DFT-PBE predicts that Ba substituting for Sr in cubic SrTiO3 in Pm-3m (1 in 8) has an energy of substitution of 0.37 eV.